[DFT-r2SCAN] amorphous InGaZnO_x (In/Ga/Zn molar ratio 2/1/1), In atom (bonded to 6 O; 3.98 Å from the defect) at an O vacancy holding one H (charge -1; as H on metal; the missing O was bonded to 2 Ga and 1 Zn; nearest metals Ga at 1.7 Å, Ga at 1.9 Å, Zn at 2.4 Å, Ga at 2.6 Å and Ga at 3.7 Å) (remark: such values missed their lab check, which had only other elements; a learned potential made the glass; the structure isn't a minimum in HSE06; metals trap two of the electrons, and in HSE06 such forms are almost never as stable as charge +1): quadrupole coupling C_Q of ¹¹⁵In = -127 MHz, field-gradient asymmetry η = 0.38
[RPBE] Ge [Fd-3m], [110] tensile deformation with full transverse and shear relaxation (remark: the same calculation in r2SCAN missed its lab check): ideal tensile strength (first peak of the true stress) = 10.7 GPa
[LAK on r2SCAN+rVV10 geometries] Re-doped 2H-MoTe2 (P63/mmc) with 4.17% of Mo sites substituted (5.4×10²⁰ cm⁻³), bulk layered crystal, periodic array of neutral dopants, at the undoped r2SCAN+rVV10 lattice, site symmetry mm2, no spin-orbit coupling (remark: not checked against measurements; another form is close in energy, and other methods may prefer it): computed mean energy of the majority-spin impurity band in the gap (above the valence band edge) = 0.40 eV, computed bottom of the majority-spin impurity band in the gap (above the valence band edge) = 0.25 eV, computed top of the majority-spin impurity band in the gap (above the valence band edge) = 0.47 eV, filling of the majority-spin impurity band in the gap = 100 %, share on Re of the majority-spin impurity band in the gap = 22 %, share on Re's neighbors of the majority-spin impurity band in the gap = 10 %
[DD-PBE0] substitutional N on the O site in amorphous In-Zn-O (In:Zn = 1:5), O site with Zn nearest neighbors at 1.94, 1.94, 2.03 and 2.14 Å before doping, E_C − E_F = 0, energies referred to ½N2 and ½O2 (remark: a learned potential made the glass; not checked against measurements, and a related check on crystals missed; a single hole may be bound too weakly; one site in one model): formation energy (charge 0) = 5.07 eV
[r2SCAN+rVV10] amorphous Al2O3 with 7.2×10¹⁴ OH/cm², reaction C5H7O2* + H* → Hacac at a full inhibitor layer of acetylacetone (enol) (bound by Hacac + OH* → C5H7O2* + H2O; 3.6 per nm²), 1.11 nm² periodic slab model (remark: one patch of a glass that a learned potential made; the slab has a lower form): H-O distance at the transition state (a bond that the reaction forms) = 1.23 Å, O-H distance at the transition state (a bond that the reaction breaks) = 1.20 Å, O-Al distance at the transition state (a bond that the reaction breaks, shorter of two) = 2.29 Å, O-Al distance at the transition state (a bond that the reaction breaks, longer of two) = 4.60 Å, lower bound on the transition state's imaginary frequency = 766 cm-1, zero-point correction to the activation barrier = -0.16 eV
[DFT-PBEsol] rutile TiO2 with 2 Al_Ti and 1 V_O per 8-f.u. cell, lowest arrangement found, (101) film strained 50% of the way to the lattice of SnO2, space group P1, the ideal rutile cell's axes, single domain at 0 K and fixed strain (remark: the same calculation in r2SCAN+rVV10 missed its lab check; the cell is polar, so this may be a frozen ferroelectric's response; undoped rutile TiO2 comes out much too soft): mean static permittivity = 54.6, static permittivity normal to the film = 77.7, static permittivity along a = 28.8, static permittivity along b = 30.6, static permittivity along c = 104
[r2SCAN+rVV10] free-standing (0001) film of 4 cation layers cut from hexagonal (P-3m1) La2O3, Miller indices referred to a 3.9 × 3.9 × 6.1 Å cell, clean surface (remark: not checked against measurements; the k-mesh can miss a band edge): electron affinity (from the bulk band edge, mean of both faces) = 1.42 eV
[RPBE//r2SCAN+rVV10] bare Cu(111) slab, reaction SiH2I2 → SiHI2* + H*, 0.88 nm² periodic slab model (remark: r2SCAN+rVV10 missed its lab check on barriers): transition-state energy (relative to the separated reactants) = 0.46 eV
[rev-vdW-DF2//r2SCAN+rVV10] amorphous SiO2 with a methylated surface, used as a model of SiOCH, having 2.8 Si-CH3 and 1.4 OH per square nanometer, reaction O-H* + Hf(OiPr)4 → O-Hf(OiPr)3* + iPrOH (Hf(OiPr)4 = tetraisopropoxohafnium), 1.45 nm² periodic slab model (remark: r2SCAN+rVV10 missed its lab check on barriers; one patch of a glass that a learned potential made; the slab may have a lower form): activation barrier (from the adsorbed state) = 0.18 eV, transition-state energy (relative to the separated reactants) = -1.01 eV
[rev-vdW-DF2 with HSE06 band edges] anatase TiO2 [I41/amd], Ag on Ti's site, with the pure elements as reservoirs (remark: not checked against measurements): formation energy with Fermi level in mid gap = 11.45 eV, most stable charge with Fermi level in mid gap = -1 e
[DFT-r2SCAN] monoclinic P21/c Hf0.5Zr0.5O2 doped with 6.25% Ge on the cation sites, film constrained in plane to the (001) net of the polar phase, biaxially strained by -2%, own lowest-energy orientation, alloy modeled by one Hf15Zr15Ge2O64 SQS (remark: not checked against measurements): shortest edge of the pseudocubic cell = 4.928 Å, middle edge of the pseudocubic cell = 5.196 Å, longest edge of the pseudocubic cell = 5.366 Å
[DD-r2SCAN] diamond cubic Si, Fe_{Si}, lowest-energy configuration for each charge state: isotropic principal value of the elastic dipole (positive if it expands the crystal) (charge -1, Fermi level at the valence band top) = 1.5 eV